When Cr on C's site in C [Fd-3m] (charge -1, 1 unpaired electron) is calculated with r2SCAN + T-matrix (remark: not checked against measurements; leaves out scattering by the defect's spin or reorientation; rough, as its electronic state depends on the k-points), the lowest resonant phonon-scattering frequency, sharp or broad, from the scattering phase shifts is 7.6 THz. We ran PBEsol (partly with r2SCAN force constants) + T-matrix on the cobalt interstitial in zinc-blende BP [F-43m] (+1 charge state with 2 unpaired e⁻) (remark: not checked against measurements; leaves out scattering by the defect's spin or reorientation; from a small supercell, whose images affect the defect strongly) and found that its lowest resonant phonon-scattering frequency, sharp or broad, from the scattering phase shifts is 5.3 THz. When the boron interstitial in β-CSi (q = +3) is calculated with PBEsol (partly with r2SCAN force constants) + T-matrix (remark: not checked against measurements; the defect's scattering is probably a little low; a charged defect's resonance can depend on the cell's size), the lowest resonant phonon-scattering frequency, sharp or broad, from the scattering phase shifts is 12 THz. We ran PBEsol (partly with r2SCAN force constants) + T-matrix on substitutional magnesium on the silicon site in zinc-blende GeSi (ordered supercell, q = 0, 2 unpaired spins) (remark: not checked against measurements; leaves out scattering by the defect's spin or reorientation; the change in the bonds probably reaches beyond the atoms calculated; rough, as its electronic state depends on the k-points; the real, disordered material conducts heat much less well) and found that its lowest resonant phonon-scattering frequency, sharp or broad, from the scattering phase shifts is 1.8 THz. When the arsenic interstitial in MgO (q = -1) is calculated with HSE06 (partly with r2SCAN force constants) + T-matrix (remark: not checked against measurements; the defect's scattering is probably a little low; a charged defect's resonance can depend on the cell's size), the lowest resonant phonon-scattering frequency, sharp or broad, from the scattering phase shifts is 3.0 THz. When substitutional tantalum on the silicon site in β-N₄Si₃ (q = +1) is calculated with PBEsol (partly with r2SCAN force constants) + T-matrix (remark: not checked against measurements; the defect's scattering is probably a little low; a charged defect's resonance can depend on the cell's size; this method makes the pure crystal's conductivity far too high), the lowest resonant phonon-scattering frequency, sharp or broad, from the scattering phase shifts is 3.1 THz. We ran r2SCAN + T-matrix on the zinc interstitial in Si (defect charge +1, spin magnetic moment 1 μ_B) (remark: not checked against measurements; leaves out scattering by the defect's spin or reorientation) and found that its lowest resonant phonon-scattering frequency, sharp or broad, from the scattering phase shifts is 2.6 THz. We ran r2SCAN + T-matrix on substitutional antimony on the boron site in c-BN (neutral charge state) (remark: not checked against measurements) and found that its lowest resonant phonon-scattering frequency, sharp or broad, from the scattering phase shifts is 5.3 THz. When substitutional scandium on the indium site in GaInO₄Zn [R3m] (ordered model, charge q = 0) is calculated with r2SCAN + T-matrix (remark: not checked against measurements; the real, disordered material conducts heat much less well), the lowest resonant phonon-scattering frequency, sharp or broad, from the scattering phase shifts is 3.1 THz. We ran PBEsol (partly with r2SCAN force constants) + T-matrix on Cl on As's site in zinc-blende GaAs [F-43m] (charge +2) (remark: not checked against measurements; the defect's scattering is probably a little low; a charged defect's resonance can depend on the cell's size) and found that its lowest resonant phonon-scattering frequency, sharp or broad, from the scattering phase shifts is 1.7 THz. When substitutional bismuth on the arsenic site in AsIn (neutral charge state) is calculated with HSE06 (partly with r2SCAN force constants) + T-matrix (remark: not checked against measurements), the lowest resonant phonon-scattering frequency, sharp or broad, from the scattering phase shifts is 1.3 THz. When substitutional hafnium on the zinc site in OZn (q = +2) is calculated with r2SCAN + T-matrix (remark: not checked against measurements; the defect's scattering is probably a little low; a charged defect's resonance can depend on the cell's size; the change in the bonds probably reaches beyond the atoms calculated), the lowest resonant phonon-scattering frequency, sharp or broad, from the scattering phase shifts is 1.3 THz. When Pt on Al's site in alpha-Al2O3 [R-3c] (charge +1) is calculated with PBEsol (partly with r2SCAN force constants) + T-matrix (remark: not checked against measurements; the defect's scattering is probably a little low; a charged defect's resonance can depend on the cell's size), the lowest resonant phonon-scattering frequency, sharp or broad, from the scattering phase shifts is 4.6 THz. When substitutional gold on the aluminum site in AlN (neutral charge state, spin magnetic moment 2 μ_B) is calculated with r2SCAN + T-matrix (remark: not checked against measurements; leaves out scattering by the defect's spin or reorientation; rough, as its electronic state depends on the k-points), the lowest resonant phonon-scattering frequency, sharp or broad, from the scattering phase shifts is 1.7 THz. When Ge on Sn's site in rutile SnO2 [P42/mnm] (neutral) is calculated with PBEsol (partly with r2SCAN force constants) + T-matrix (remark: not checked against measurements), the lowest resonant phonon-scattering frequency, sharp or broad, from the scattering phase shifts is 3.9 THz. When substitutional boron on the oxygen site in bixbyite In₂O₃ (q = +5, B displaced from the lattice site on relaxation, similar to a vacancy–interstitial complex) is calculated with PBEsol (partly with r2SCAN force constants) + T-matrix (remark: not checked against measurements; the defect's scattering is probably a little low; a charged defect's resonance can depend on the cell's size), the lowest resonant phonon-scattering frequency, sharp or broad, from the scattering phase shifts is 2.0 THz.